Computed values

(101) surface of α-cristobalite SiO<sub>2</sub> with 4.9 Q³ silanols/nm², band of the antisymmetric Ge-O stretch of OH bonded to Ge (one mode per cell) at the reacting site after the step Ge-O-H* + HfCl4 → Ge-O-HfCl3* + HCl (earlier: GeCl4 binds at O-H and loses Cl as HCl, then H2O replaces the grafted group's Cl with OH, releasing HCl (three times)), in-plane cell area of 1.6 nm²
functional: DFT-PBEsol
remark: the product may have lower forms
average bond length for the stretching mode: 1.744 Å